Calculated properties

gaseous Si(GeH3)F3, name: trifluoro(germyl)silane / binary-encounter-Bethe (BEB) theory on G0W0 levels//ωB97X-D3(BJ) (remark: this method missed its lab check) / maximum total electron ionization cross section σ<sub>max</sub> 9.86 Å²
clean Ni(111) single-crystal surface, ordered monolayer of the phosphonic acid C2H7O3P (R-PO(OH)2 → RPO3H* + ½ H2, R = ethyl), surface density 3.21 molecules per nm², 1 in each cell / rev-vdW-DF2 (remark: not checked against measurements; uncertain by about 0.2 μB) / spin moment of the ferromagnetic slab after coating minus that before 0.1 μB per molecule
beta-Ga2O3 (C2/m), Ca on Ga's site next to interstitial H, in its lowest form at each charge / DD-r2SCAN (remark: not checked against measurements) / relaxation volume ΔV<sub>rel</sub> of the 0 charge state 13.2 Å3 / biaxial strain coefficient of the formation energy, (001) plane, tensile strain positive, charge state q = 0 -277 meV/% / dE_f/dε (uniaxial stress ∥ [100], tensile ε > 0, q = 0) -87 meV/%
4H-silicon carbide, Mg-B pair (Mg<sub>Si</sub>–B<sub>Si</sub>), both defects at cubic (k) sites of the Si sublattice, net magnetic moment 2 μB when the charge is +1 and 3 μB when it is 0 / r2SCAN meta-GGA (remark: the spin is unsure; a lower electronic state was found; one charge would lose its carrier to a band; such energies were too low in their lab check) / classical (Franck-Condon) emission energy for radiative electron capture at charge +1 2.20 eV / vertical absorption energy for exciting a valence band electron to the defect at charge +1 0.40 eV
CeF5(OH)²⁻ ion in water solution, oct., spin mult. 1 / B3LYP-D4/C-PCM with no outer waters / highest harmonic frequency 3792 cm-1
RhH(CO)<sub>4</sub>* → Rh(CO)<sub>4</sub>* + H* on Rh(111) already carrying 6.0 × 10¹⁴ CO/cm², supercell area of 1.01 nm² / RPBE//rev-vdW-DF2 (remark: a ligand is bound by another atom than usual; an adsorbed state may be short-lived; it may split as it lands; the layer rearranges into a higher form than its reference, and a lower one may exist) / intrinsic activation energy of the surface step, from the adsorbed reactant 0.24 eV
slab of GaN with Si<sub>3</sub>N<sub>4</sub>-covered polar faces, N atom (bonded to 2 Si at 1.73 Å and 1 Ga at 1.94 Å; 2.6 Å from the defect's centre; 1.2 Å into the amorphous Si3N4 from the interface at the Ga face (0001) of GaN) at an N vacancy (charge 0; spin moment 1 μB; 3.4 Å into the amorphous Si3N4 from the interface at the Ga face (0001) of GaN) in a stack / HSE06 ΔSCF (remark: atoms' shifts narrowly missed their lab check; one small model of the interface; the mean of any spin-split line; includes this model's interface dipole) / N 1s binding energy minus its average over interior sites of the GaN without the defect -0.35 eV
(101) surface of α-cristobalite SiO<sub>2</sub> with 4.9 Q³ silanols per nm², reaction O-SiH(OH)2* + H2O → O-Si(OH)3* + H2 (co-reactant's ligand exchange; following O-H* + SiH(NMe2)3 → O-SiH(NMe2)2* + HNMe2 and then O-SiH(NMe2)2* + H2O → O-SiH(NMe2)(OH)* + HNMe2 and then O-SiH(NMe2)(OH)* + H2O → O-SiH(OH)2* + HNMe2; the grafted Si is bonded to one O of the surface), cell area 1.63 nm² / HSE06-D3(BJ)//r2SCAN+rVV10 (remark: r2SCAN+rVV10 missed its lab check on barriers; a higher saddle may lie on the way) / transition-state energy above the adsorbed reactants 1.88 eV / ΔE‡ relative to separated reactants 1.14 eV / E<sub>a</sub>,rev (from adsorbed products) 2.04 eV
reaction NH* + O* → OH* + N* on Sc/Si-terminated ScSi(010) (axes c < a < b) / harmonic transition-state theory on optB88-vdW//rev-vdW-DF2 (remark: the same calculation in rev-vdW-DF2 missed its lab check on barriers; a lower minimum lies just before the saddle) / lg(k<sub>f</sub>/s⁻¹) at 200 °C, site-normalised, unit coverages 11.6
a-In–Ga–Zn–O with cation ratio In:Ga:Zn = 1:2:1, O atom (bonded to 2 Ga and 1 Zn; 1.91 Å from the defect) at interstitial H (charge -1; as a hydroxyl; nearest metals Zn at 2.3 Å, Zn at 2.4 Å, Ga at 2.6 Å, Zn at 2.8 Å and Ga at 3.1 Å) / LAK on r2SCAN geometries (remark: such values missed their lab check; a learned potential made the glass; metals trap two of the electrons, and in HSE06 such forms are almost never as stable as charge +1) / C_Q (e²qQ/h) of ¹⁷O -3.77 MHz
ditantalum nitride (Ta<sub>2</sub>N) (P-3m1, #164), freestanding 1.78-nm-thick (10-10)-oriented thin film, 20-layer slab, Ta-terminated on both sides, outermost Ta–Ta interlayer spacing 0.89 Å before relaxation, transport along [1-210] at 300 K / PBEsol on rescaled r2SCAN geometries (remark: not checked against measurements; functionals differ widely on its moments) / ballistic electrical conductance per unit transverse length 12.4 G₀/nm / ballistic Landauer conductance per cross-sectional area G/A 0.543 ×10¹⁵ S/m² / ballistic G/A as a fraction of the bulk value 0.785 / ratio of electrical conductivity to that of the bulk for a common constant relaxation time 0.424
gas-phase dissociative ionization e⁻ + Co(CO)2(NO)(NMe3) → Co(CO)(NO)(NMe3)⁺ + CO + 2 e⁻ / PBE0-D3(BJ)//ωB97X-D3(BJ) (remark: not checked against measurements) / E<sub>th</sub> (thermochemical, 0 K) 7.72 eV
surface dissociation step CH<sub>3</sub>C(CH<sub>2</sub>)NH<sub>2</sub>* + * → CH<sub>3</sub>C(CH)NH<sub>2</sub>* + H* on Co/Si-terminated CoSi<sub>2</sub>(110) / harmonic transition-state theory on r2SCAN+rVV10//rev-vdW-DF2 (remark: the same calculation in rev-vdW-DF2 missed its lab check on barriers) / decadic logarithm of the forward rate coefficient in s⁻¹ at 200 °C 3.3 / decadic logarithm of the forward rate coefficient in s⁻¹ at 300 °C 5.0 / decadic logarithm of the forward rate coefficient in s⁻¹ at 400 °C 6.2 / log10 of the backward rate constant in site⁻¹ s⁻¹ at 300 °C and unit coverages 3.5 / log10 of the reactive sticking probability at 300 °C 0.0
initially bare monoclinic WO<sub>3</sub> (001) surface after exchanging 2.8 O nm⁻² for 2 Cl apiece, removal of one surface atom as WO2Cl2(g), 1.08 nm² supercell / HSE06//r2SCAN+rVV10 (remark: not checked against measurements; an upper bound) / minimum removal energy over the sites sampled, any ligands coming from the surface 1.92 eV
m-zirconia, Ga-Al pair (Ga<sub>Zr</sub>–Al<sub>Zr</sub>), defect charge of -2 / r2SCAN meta-GGA (remark: such values missed their lab check) / O 1s BE(defective) − BE(pristine), initial state only, single atom, higher-valued of 2 kinds of site at 2.9 Å from the defect centre -0.40 eV / ΔE<sub>B</sub>(O 1s) w.r.t. perfect bulk (initial-state approx., 1 atom, 3.0 Å from defect center) -0.57 eV / ΔE<sub>B</sub>(O 1s) w.r.t. perfect bulk (initial-state approx., 1 atom, 3.4 Å from defect center) -1.02 eV / O 1s binding energy shift from the defect-free crystal in the initial-state approximation, for one atom 3.8 Å from the defect centre (lower value of 2 site types at this distance) -0.63 eV / O 1s BE(defective) − BE(pristine), initial state only, single atom, higher-valued of 2 kinds of site at 3.8 Å from the defect centre -0.48 eV / ΔE<sub>B</sub>(O 1s) w.r.t. perfect bulk (initial-state approx., 1 atom, 3.9 Å from defect center) -0.31 eV
otherwise clean Si(001)-2×1, with its top layer of Ge, reaction SiHCl* → SiH* + Cl* (decomposition of an adsorbed fragment; the group's Cl moves to a surface Ge atom that is two bonds from its site) bridging the two atoms of one dimer (Ge and Ge), 2.36 nm² cell / HSE06-D3(BJ)//r2SCAN+rVV10 (remark: not checked against measurements; other bonds change too) / ΔE 0.52 eV
a-In–Ga–Zn–O with cation ratio In:Ga:Zn = 3:2:1, O atom (of a hydroxyl; neighbours Ga at 2.05 Å (which has 6 O), In at 2.26 Å (5 O), In at 2.54 Å (5 O); H at 0.984 Å; 0.98 Å from the defect) at interstitial H (charge +1; as a hydroxyl; nearest metals Ga at 2.4 Å, In at 2.6 Å, Zn at 2.6 Å, Ga at 2.8 Å and In at 3.1 Å), 1 eV broadening applied, energy calibrant: measured ZnO peak / r2SCAN with a full core hole (remark: such values missed their lab check; a learned potential made the glass) / E<sub>onset</sub> (O K-edge, σ = 0.25 Mb) 532.99 eV / normalized first moment of the O K-edge XAS spectrum over 528–548 eV 539.03 eV / energy position of peak 1 of 3 in the O K-edge X-ray absorption near-edge structure 535.9 eV / E<sub>peak</sub> (O K-edge XAS, 2nd of 3 peaks) 538.6 eV / O K-edge XANES peak position (peak 3 of 3) 540.9 eV
polar orthorhombic Hf<sub>0.5</sub>Zr<sub>0.5</sub>O<sub>2</sub> whose cation sites are 6.25% Al and 3.12% Ti, with 1.56% of the O sites vacant to compensate, zero stress, single Zr<sub>15</sub>Hf<sub>14</sub>Al<sub>2</sub>TiO<sub>63</sub> SQS, single domain, axis 1 ∥ long axis, axis 3 ∥ P (fluorite reference) / r2SCAN+rVV10 (remark: not checked against measurements) / e33 -1.68 C/m² / e31 -2.22 C/m² / e32 -1.76 C/m² / e15 -0.35 C/m² / e24 0.86 C/m²
the transition state of the gas-phase insertion SiH(N(CH3)2)3 + SiCl2 → CH3N(CH3)Si(N(CH3)2)(SiHCl2)N(CH3)CH3, singlet path / ωB97X-D3(BJ) / r_Si–H (breaking bond) 1.79 angstrom / Si-H Mayer bond order (breaking bond) 0.32 / forming Si-Si bond distance 2.48 angstrom / MBO of the forming Si–Si bond 0.60 / interatomic distance R(Si-H) of the incipient bond 1.62 angstrom / Si–H Mayer bond order (forming bond) 0.57
amorphous Ga-Zn oxide (Ga:Zn = 2:1), O atom (bonded to 1 Ga and 2 Zn at 1.85 to 2.02 Å), defect-free, quenched sample 5 / HSE06 on r2SCAN geometries (remark: such values missed their lab check; a learned potential made the glass) / C_Q (e²qQ/h) of ¹⁷O 6.57 MHz
an O vacancy near the interface of amorphous La2O3 on amorphous SiO2, 2.4 Å into the amorphous La2O3 from interface 1, total charge 0, reaction: the O vacancy + H2 → 2 H on its cations / RPBE (remark: one path at one site in one model; the start was held apart, and is no minimum; a doubtful saddle; no saddle lies above both ends; a lower spin state wasn't relaxed; not checked against measurements) / barrier for the forward reaction 0.00 eV
m-hafnium oxide, N-Zr pair (N<sub>i</sub>–Zr<sub>Hf</sub>), charge 0, spin 1/2, about C1 symmetry, nucleus: O with 3 Hf at 2.04 to 2.15 Å, 2.51 Å from the atom with the most spin / PBEsol on HSE06 geometries (remark: this charge is never the stable one) / isotropic ¹⁷O HFCC -11.4 MHz / uniaxial hyperfine constant b of the oxygen-17 nucleus (A∥ = a + 2b) -10.4 MHz / quadrupolar coupling constant χ of oxygen-17 0.51 MHz / Voronoi atomic spin population ρ 0.064 electrons
HfF<sub>4</sub>(-111) slab, reaction Hf* + 4 F* + 2 H2(g) → Hf vacancy + HfH2F2(g) + 2 HF(g) at a top Hf atom (originally bonded to 6 F), 1.78 nm² supercell / RPBE//r2SCAN+rVV10 (remark: r2SCAN+rVV10 missed its lab check on which materials etch) / overall reaction energy per removed atom 5.33 eV
W on Hf's site near the interface of amorphous HfO2 on monolayer WS2, 2.3 Å into the amorphous HfO2 from interface 1, at a site bonded to 6 O / r2SCAN+rVV10 (remark: one site in one model; shallow levels aren't counted) / stable charge state across the band gap of monolayer WS<sub>2</sub> 2 e